r²SCAN+rVV10 gives C15H10AgN5O4 [P21] a field gradient Vzz (Ag) of 12.1 ×10²¹ V/m² and a field gradient's asymmetry (Ag) of 0.76.
r2SCAN gives CsAgInF6 [Imma] a field gradient Vzz (In) of 7.06 ×10²¹ V/m², a field gradient's asymmetry (In) of 0.14, a quadrupole coupling size (In) of 132 MHz and a highest NQR line (In) of 21.9 MHz.
r2SCAN gives A15 V3Ge [Pm-3n] a field gradient Vzz (V) of 0.90 ×10²¹ V/m², a field gradient's asymmetry (V) of 0.00, a quadrupole coupling size (V) of 1.13 MHz, a highest NQR line (V) of 0.242 MHz and a field gradient Vzz (Ge) of 0.00 ×10²¹ V/m².
r²SCAN+rVV10 predicts that C20H18I4N4O2 [P-1] has a field gradient Vzz (O) of -14.2 ×10²¹ V/m², a field gradient's asymmetry (O) of 0.42, a quadrupole coupling size (O) of 8.77 MHz and a highest NQR line (O) of 2.55 MHz.